Formula & System & Theory & Remark & Isotropic ¹¹⁹Sn hyperfine coupling a [MHz] & Axial ¹¹⁹Sn hyperfine coupling b (A∥ = a + 2b) [MHz] \\
\hline
rutile stannic oxide & yttrium dopant on a tin site (Y$_{Sn}$), charge 0, spin 1/2, about Cs symmetry, nucleus: Sn with 6 O at 1.99 to 2.15 Å, 2.15 Å from the atom with the most spin & PBEsol on HSE06 geometries & the isotropic part lacks core polarization & 128 & 2.96 \\